Calculated properties

compound, theory, remark, reaction energy (each species adsorbed separately) [eV]
CH3C(O)NC* + O* -> CH2C(O)NC* + OH* on Ru (10-15), rev-vdW-DF2, not checked against measurements, 0.15